Computed values

Crystal & Space group & Method & Shear modulus G [GPa] & Modulus of elasticity [GPa] \\
\hline
Ru$_{2}$ThP$_{2}$ & Pnma & r2SCAN meta-GGA & 117 & 293 \\
TiRe4N3 & P63/mmc & r2SCAN meta-GGA & 229 & 575 \\
Sn$_{3}$Mn$_{8}$Ca$_{4}$Na$_{4}$Sb$_{5}$ & P4mm & r2SCAN meta-GGA & 26 & 66 \\
Bi$_{3}$PbSb$_{6}$ & R3m & r²SCAN+rVV10 & 14 & 37 \\
Al$_{13}$Mg$_{3}$O$_{2}$ & P-3m1 & r2SCAN meta-GGA & 51 & 130 \\
ordered Ge$_{0.9}$Si$_{0.1}$ & R3m & r2SCAN meta-GGA & 57 & 136 \\
Cu$_{2}$LaBS$_{4}$ & P3$_{1}$21 & r2SCAN meta-GGA & 49 & 125 \\
CuY$_{4}$Te$_{4}$ & Pnma & r2SCAN meta-GGA & 28 & 73 \\